Calculated properties

DFT-r2SCAN predicts that NiNbSi (Pnma, #62) has a net spin moment of 0.00 Bohr magnetons per atom.